First-principles data

r2SCAN gives Bi1 Mg5 Rh4 (P4/mmm) an absorption of a small sphere in water (400 to 700 nm) of 24 μm²/μm³ and an absorption of a small sphere in water (700 to 1350 nm) of 4.1 μm²/μm³. r2SCAN gives Ir1 O4 Pb1 Tl1 (Imma) an absorption of a small sphere in water (400 to 700 nm) of 13 μm²/μm³ and an absorption of a small sphere in water (700 to 1350 nm) of 18 μm²/μm³. r2SCAN predicts that B2 Ni1 W2 (Immm) has an absorption of a small sphere in water (400 to 700 nm) of 12 μm²/μm³ and an absorption of a small sphere in water (700 to 1350 nm) of 4.4 μm²/μm³. r2SCAN gives AgZn7Ga4 (P-3m1) an absorption of a small sphere in water (400 to 700 nm) of 4.9 μm²/μm³ and an absorption of a small sphere in water (700 to 1350 nm) of 1.3 μm²/μm³. r2SCAN predicts that Ga1 Mg2 (P$\bar{6}$2m) has an absorption of a small sphere in water (400 to 700 nm) of 6.7 μm²/μm³ and an absorption of a small sphere in water (700 to 1350 nm) of 2.4 μm²/μm³. r2SCAN gives Au1 C1 Hf2 Ti1 (P4/mmm) an absorption of a small sphere in water (400 to 700 nm) of 12 μm²/μm³ and an absorption of a small sphere in water (700 to 1350 nm) of 4.0 μm²/μm³. r2SCAN predicts that Co2 La1 (P6/mmm) has an absorption of a small sphere in water (400 to 700 nm) of 11 μm²/μm³ and an absorption of a small sphere in water (700 to 1350 nm) of 3.6 μm²/μm³. r2SCAN gives Ga2 Pd1 Ru1 (Fm$\bar{3}$m) an absorption of a small sphere in water (400 to 700 nm) of 18 μm²/μm³ and an absorption of a small sphere in water (700 to 1350 nm) of 7.5 μm²/μm³.